DFT results

[optB88-vdW] Li4InGa3Se8 (R3m) (remark: doubtful: it includes the strain energy of another functional's geometry): energy of mixing from LiInSe2 and LiGaSe2 in the R3m structure = 1.081 meV/atom